{"formula": "LuScO2", "sg": "R-3m", "case": "(01-12) surface", "xc": "r2SCAN meta-GGA", "workfunction [eV]": 2.48}
{"formula": "NpPt3(0001) slab", "sg": "P6_3/mmc, No. 194", "xc": "DFT (PBEsol)", "workfunction [eV]": 4.42}
{"formula": "Lu2Co2Ga", "sg": "Immm", "case": "(011) surface, no spin", "xc": "DFT (PBEsol)", "workfunction [eV]": 4.05}
{"formula": "RuSn4Te2", "sg": "P-3m1", "case": "(0001) surface", "xc": "r2SCAN meta-GGA", "workfunction [eV]": 4.71}
{"formula": "CoNi5Ge3(10-12) slab", "sg": "P6_3/mcm, No. 193", "xc": "r2SCAN meta-GGA", "workfunction [eV]": 4.62}
{"formula": "Pt3Cu2Ga2(021) slab", "sg": "Ibam, No. 72", "xc": "r2SCAN meta-GGA", "workfunction [eV]": 4.90}
{"formula": "MgZr2N3(110) slab", "sg": "I4/mmm, No. 139", "xc": "r2SCAN meta-GGA", "workfunction [eV]": 2.24}
{"formula": "CoIn3(100) slab", "sg": "P4_2/mnm, No. 136", "case": "spin-restricted", "xc": "r2SCAN+rVV10", "workfunction [eV]": 4.29}